Q: What does binary-encounter-Bethe (BEB) theory on Hartree-Fock orbitals with an ωB97M-V threshold give for gaseous Sc(OH)3 (name: trihydroxoscandium) (remark: not checked against measurements; Hartree-Fock's electronic state may differ from DFT's)?
A: The peak electron-impact TICS is 8.78 Å² and the peak position of the electron-impact ionization cross section is 93 eV.

Task: estimate the r2SCAN+rVV10 result for a 3-atom Pt cluster on the bare GaN(101̄0) surface (lowest form found, unreacted with the surface) (remark: this method missed its lab check).
Answer: cluster binding energy per atom vs. separated adatoms on the surface (positive = bound) 0.54 eV, E_detach (one atom to an isolated adatom) 0.99 eV, ΔE per atom relative to bulk metal 1.49 eV and E_b = (E_slab + n E_atom − E_cluster/slab)/n 4.62 eV

Task: estimate the RPBE//rev-vdW-DF2 result for the dissociation step *CH₂C → *CH₂ + *C on the Si-terminated (101̄2) facet of TaSi₂.
Answer: activation barrier relative to the adsorbed reactant 1.16 eV

Q: What does rev-vdW-DF2 give for P2 on Si-terminated C54-TiSi₂(111) (remark: some starts fell apart, so it may be short-lived)?
A: The adsorbate net charge from Bader charge analysis is -1.40 e, the adsorbate-induced work function change, one adsorbate per 1.36 nm² is 0.03 eV and the highest harmonic vibrational frequency of the adsorbate is 340 1/cm.

Q: What does LDA give for polar orthorhombic ZrO₂ (space group 29) with cation-site La at 12.5% and compensating O vacancies on 3.12% of the O sublattice ((001) film at +2% biaxial strain, one quasi-random Zr28La4O62 cell) (remark: not checked against measurements; the polar phase is strongly distorted)?
A: The a-axis lattice parameter is 5.308 Å, the unit-cell dimension along the b axis is 5.195 Å and the cell length c is 5.073 Å.

Q: What does optB88-vdW on rev-vdW-DF2 geometries give for an ordered monolayer of the amine C8H19N (R-NH2 → RNH2*, R = octyl) on unmodified copper (100) (remark: not checked against measurements; a small difference, which magnifies errors; at one density or more, not every molecule is bonded to the surface)?
A: The ΔE_rxn per additional molecule for a coverage change from 3.94 to 4.51 nm⁻² (exothermic if negative) is -1.1 eV and the ΔE_rxn per additional molecule for a coverage change from 4.51 to 5.26 nm⁻² (exothermic if negative) is -1.2 eV.

Q: What does scalar-relativistic r2SCAN give for a free pair of neutral lithium and gold atoms (lowest electronic state found, spin-unrestricted)?
A: The N_α − N_β at R = 1.5 Å is 0.00, the N_α − N_β at R = 1.6 Å is 0.00 and the N_α − N_β at R = 1.8 Å is 0.00.

Q: What does r2SCAN give for an O atom (bonded to 2 In and 1 Zn at 2.03 to 2.17 Å) in InGaZnO₄ in a low-density amorphous state at 5.24 g/cm³ (defect-free, quenched sample 2) (remark: such values missed their lab check; a learned potential made the glass)?
A: The ¹⁷O quadrupolar coupling constant C_Q is 4.15 MHz and the η (EFG) is 0.74.

Q: What does PBEsol give for polar orthorhombic (Pca21) Hf0.25Zr0.75O2 with uncompensated vacancies on 3.12% of the O sites (stress-free, one quasi-random Zr24Hf8O62 cell, uniform polarization reversal through the tetragonal structure) (remark: the same calculation in r2SCAN+rVV10 missed its lab check; real films switch at far lower fields)?
A: The intrinsic E_c from the steepest slope of the path (forward) is 12.9 MV/cm and the ideal coercive field from the steepest point of the switching energy profile, backward is 13.1 MV/cm.

Task: estimate the PBEsol on HSE06 geometries result for a substitutional Fe impurity in Si (charge +1, spin 3/2, about Cs symmetry, nucleus: Si with 4 Si at 2.36 to 2.38 Å, 3.8 Å from the atom with the most spin, mean of 2 alike) (remark: not fully relaxed; another electronic state than HSE06's; may be spin-contaminated; not a gapped ground state in this method; sensitive to the k-mesh).
Answer: Voronoi spin population of the atom 0.007 electrons

Task: estimate the HSE06 result for a vacancy–H defect pair (V(Si)–Hᵢ) in beta-SiC (3C polytype, charge 0, spin 3/2, about C3v symmetry, nucleus: Si with 4 C at 1.88 to 1.89 Å, 4.61 Å from the atom with the most spin, mean of 3 alike) (remark: a state with opposed spins is lower; not HSE06's ground state).
Answer: Voronoi spin population of the atom 0.007 electrons, integrated s spin density inside the atomic PAW sphere 0.001 electrons, atomic p spin population ρ_p (PAW sphere) 0.003 electrons and d contribution to the site's PAW-sphere spin magnetisation 0.001 electrons

Task: estimate the HSE06 ΔSCF result for a P atom (bonded to 4 In at 2.55 to 2.56 Å; 8.0 Å into the InP from the interface) in a stack of Al2O3 on In-terminated InP(001) (remark: atoms' shifts narrowly missed their lab check; one small model of the interface).
Answer: P 2p core-electron binding energy shift (ΔCEBE), with the InP interior average set to zero 0.01 eV

Q: What does r2SCAN molecular dynamics give for the recoil ejection of GeH2 from the surface of Si0.5Ge0.5(100)-(2×1), with one H on each dimer atom, then modified (added HF: 0.8 per nm²) (kick along the outward normal to the group GeH2 as a whole, which has 1 Ge-Si and 1 Ge-Ge bonds to the surface and whose Ge lies 1.38 Å below the highest atom, 1.22 nm² cell at 0 K, one trajectory after a recoil of 5.391 eV)?
A: The restoring force on GeH₂ at 494.8 fs is 0.03 eV/Å.

Q: What does transition-state theory on rev-vdW-DF2//r2SCAN+rVV10 give for the reaction HfCp2Me2 → C12H15Hf* + H* (by C-H scission; HfCp2Me2 = bis(cyclopentadienyl)dimethylhafnium) on bare Ru(0001) slab (1.01 nm² cell, gas at 10 Pa) (remark: this method missed its lab check on sticking probabilities; a lower path may exist; assumes that the H is carried off; with estimated vibrations)?
A: The log10 of net reaction events per site per second at 150 °C, disregarding competing reactions is 4.1, the log10 of net reaction events per site per second at 250 °C, disregarding competing reactions is 4.1, the log10 of net reaction events per site per second at 350 °C, disregarding competing reactions is 4.1 and the log10 of net reaction events per site per second at 450 °C, disregarding competing reactions is 4.0.

Q: What does PBEsol ΔSCF on HSE06 geometries give for an O atom (bonded to 1 Si at 1.64 Å and 1 As at 1.83 Å with an angle of 147°; bonded to the added As; at the Si/SiO2 interface at the channel's upper face) at a Si dangling bond (backed by two Si and one O) with As in place of the Si (charge 0; 0.5 Å into the Si from the Si/SiO2 interface at the channel's upper face) in a stack of HfO₂/SiO₂ gate stack on Si(001) (remark: atoms' shifts narrowly missed their lab check; one small model of the interface)?
A: The O 1s core-level shift relative to the same atom in the defect-free structure is -0.51 eV, the O 1s initial-state shift referenced to the same atom without the defect is -0.09 eV and the screening part of the defect-induced O 1s core-level shift (same atom, with vs. without the defect) is -0.42 eV.

Q: What does HSE06 on r2SCAN geometries give for a Zn atom (bonded to 4 O; 2.34 Å from the defect) at interstitial H (charge +1; as a hydroxyl; nearest metals Zn at 2.3 Å, Zn at 2.4 Å, Zn at 2.4 Å, Zn at 2.5 Å and Zn at 2.9 Å) in amorphous In-Zn oxide (In:Zn = 1:5) (remark: such values missed their lab check; a learned potential made the glass; includes a lasting rearrangement of the glass)?
A: The C_Q(⁶⁷Zn) is 21.6 MHz.